First-principles data

According to ωB97X-D3(BJ), gaseous HfCl4(NCMe)⁻ (doublet, rearranged, anion of: (acetonitrile)tetrachlorohafnium) has a Hf Hirshfeld charge of 0.51 e, a least positive chlorine partial atomic charge (Hirshfeld) of -0.34 e, a most positive Cl net atomic charge by Hirshfeld partitioning of -0.28 e, a Hirshfeld spin population on the Hf atom of 0.24, a min. Hirshfeld spin on one Cl atom of 0.01 and a maximum Hirshfeld net spin (α − β) at any one chlorine centre of 0.03.